{"compound": "gaseous TaCl5(NH3)", "system": "name: amminepentachlorotantalum", "method": "ωB97X-D3(BJ)", "smallest tantalum–chlorine internuclear separation (central atom to ligand) [Å]": 2.266, "maximum Ta–Cl distance (central atom to ligand) [Å]": 2.330, "Ta–N separation [Å]": 2.323, "smallest ∠(Cl–Ta–Cl) [degrees]": 89, "largest Cl–Ta–Cl bond angle [degrees]": 164, "smallest ∠(Cl–Ta–N) [degrees]": 81}
{"compound": "gaseous TaCl4(Me-amd)", "system": "Me-amd: N,N'-dimethylacetamidinato", "method": "PBE0-D3(BJ)", "smallest Ta-Cl interatomic distance, central atom to ligand [Å]": 2.311, "longest Ta-Cl bond length, centre to ligand [Å]": 2.344, "smallest Ta-N interatomic distance, central atom to ligand [Å]": 2.117, "longest Ta-N bond length, centre to ligand [Å]": 2.120, "IAO charge on the central Ta [e]": 1.42, "atoms-in-molecules (AIM) charge of the central Ta atom [e]": 2.72}
{"compound": "gaseous TaCl4(OH)⁻", "system": "doublet, anion of: tetrachloro(hydroxo)tantalum", "method": "ωB97X-D3(BJ)", "smallest tantalum–chlorine internuclear separation (central atom to ligand) [Å]": 2.352, "maximum Ta–Cl distance (central atom to ligand) [Å]": 2.450, "Ta–O separation [Å]": 1.909, "smallest ∠(Cl–Ta–Cl) [degrees]": 90, "largest Cl–Ta–Cl bond angle [degrees]": 176, "smallest ∠(Cl–Ta–O) [degrees]": 86}
{"compound": "gaseous TaCl4(NEtMe)", "method": "PBE0-D3(BJ)", "smallest Ta-Cl interatomic distance, central atom to ligand [Å]": 2.309, "longest Ta-Cl bond length, centre to ligand [Å]": 2.338, "d_Ta-N (central atom-ligand bond) [Å]": 1.899, "IAO charge on the central Ta [e]": 1.37, "atoms-in-molecules (AIM) charge of the central Ta atom [e]": 2.62}
{"compound": "gaseous TaCl5(NCMe)⁺", "system": "doublet, cation of: (acetonitrile)pentachlorotantalum", "method": "ωB97X-D3(BJ)", "smallest tantalum–chlorine internuclear separation (central atom to ligand) [Å]": 2.228, "maximum Ta–Cl distance (central atom to ligand) [Å]": 2.443, "Ta–N separation [Å]": 2.262, "smallest ∠(Cl–Ta–Cl) [degrees]": 63, "largest Cl–Ta–Cl bond angle [degrees]": 154, "smallest ∠(Cl–Ta–N) [degrees]": 80}
{"compound": "gaseous TaCl5(OH2)⁺", "system": "doublet, cation of: aquapentachlorotantalum", "method": "ωB97X-D3(BJ)", "smallest tantalum–chlorine internuclear separation (central atom to ligand) [Å]": 2.214, "maximum Ta–Cl distance (central atom to ligand) [Å]": 2.455, "Ta–O separation [Å]": 2.267, "smallest ∠(Cl–Ta–Cl) [degrees]": 63, "largest Cl–Ta–Cl bond angle [degrees]": 155, "smallest ∠(Cl–Ta–O) [degrees]": 79}
{"compound": "gaseous TaCl4(OCH2CF3)⁻", "system": "doublet, anion of: tetrachloro(2,2,2-trifluoroethoxo)tantalum", "method": "ωB97X-D3(BJ)", "smallest tantalum–chlorine internuclear separation (central atom to ligand) [Å]": 2.346, "maximum Ta–Cl distance (central atom to ligand) [Å]": 2.434, "Ta–O separation [Å]": 1.900, "smallest ∠(Cl–Ta–Cl) [degrees]": 90, "largest Cl–Ta–Cl bond angle [degrees]": 178, "smallest ∠(Cl–Ta–O) [degrees]": 87}
{"compound": "gaseous TaCl3(OH)⁻", "system": "singlet, anion of: trichloro(hydroxo)tantalum", "method": "ωB97X-D3(BJ)", "smallest tantalum–chlorine internuclear separation (central atom to ligand) [Å]": 2.354, "maximum Ta–Cl distance (central atom to ligand) [Å]": 2.402, "Ta–O separation [Å]": 1.924, "smallest ∠(Cl–Ta–Cl) [degrees]": 88, "largest Cl–Ta–Cl bond angle [degrees]": 179, "smallest ∠(Cl–Ta–O) [degrees]": 86}